Computed values

## calcium selenide [No. 194]
evGW0@r2SCAN results
calculated band gap: 3.45 eV
experiment: CaSe (NaCl structure, Fm-3m): band gap 3.85 eV (2 K, indirect, X-Gamma)

## SrCu2O2 [No. 141]
HSE06 results
calculated band gap: 3.26 eV
experiment: band gap 3.2 eV (p-type)